Calculated properties

Sc3Ni2Al4 in P-6 | r2SCAN | magnetic moment: 0.0 μB per atom
Mg2VMoO6 in R3 | HSE06 | HSE06 band gap: 1.22 eV
NbV2O6 in Pc | r2SCAN+U | magnetic moment: 0.3 μB per atom
FrSrSb in Pnma | r2SCAN+rVV10 | density: 5.42 g/cm^3 | E_compound − E_competing phases: 16 meV per atom
BaCrS2 in P4/nmm | r2SCAN | formation energy: -1.7 eV per atom
Mn4P2S in I-4m2 | r2SCAN+rVV10 | mean atomic volume: 19 A^3/atom
Li5ReN4 in Pmmn | PBE | magnetic moment: 0.0 μB per atom
WCl6 (tungsten hexachloride) in Cm | an optimally tuned hybrid (PBE-based, with a spin-orbit correction) | calculated lowest direct band gap minus fundamental band gap from the optimally tuned hybrid: 0.12 eV